With rev-vdW-DF2, we obtain for the reaction Rh(MeCp)* → Rh* + (MeCp)* on Rh(111) (remark: DFT didn't follow the whole path) a Rh-C distance in the transition state (breaking bond) of 2.07 Å, a magnitude of the transition state's imaginary frequency (rigid slab) of 32 cm-1, a net Bader charge on the adsorbate in the transition state of -0.07 e and a zero-point correction to the forward barrier of -0.10 eV.